compound & system & method & remark & E(adsorbed products) − E(separated reactants) [eV] & reaction energy from the separated reactants to the separated products [eV] \\
\hline
clean Ru(0001) & reaction [CH3O3S]* + Ru(tmm)(CO)3 → [CH3O3S]Ru(tmm)(CO)2* + CO (Ru(tmm)(CO)3 = tricarbonyl(trimethylenemethane)ruthenium) at a full inhibitor layer of methanesulfonic acid (bound by MeSO3H → CH3SO3* + ½ H2; 5.7 per nm²), 1.57 nm² supercell & rev-vdW-DF2//r²SCAN+rVV10 & not checked against measurements; a product has no bond to the surface, and might desorb & 0.17 & 0.27 \\